Interstitial phosphorus in Mg1 O1 (charge -1, no free-carrier scattering, 1e20 defects/cm³) was studied in PBEsol (partly with r2SCAN force constants) + T-matrix and Boltzmann transport (remark: the same calculation in r2SCAN missed its lab check on dopants that give free carriers; the defect's scattering is probably a little low), where its reduction of the lattice thermal conductivity at 300 K equals 42 % and its added thermal resistivity at 300 K equals 14 m K/kW.